At the ωB97M-V/C-PCM//B3LYP-D4 with no outer waters level, F⁻ coordination to aqueous [Zn(H₂O)₆]²⁺ forming [ZnF(H₂O)₅]⁺ and releasing H₂O (remark: the same calculation in ωB97M-V/SMD missed its lab check) shows a log K for binding at 25 °C of 14.9.

According to ωB97M(2)//PBE0-D3(BJ), the gas-phase reaction SeMe2 + H2O → SeMe(OH) + CH4 (remark: not checked against measurements) has an enthalpy change of the reaction at 298 K of 47.5 kJ/mol.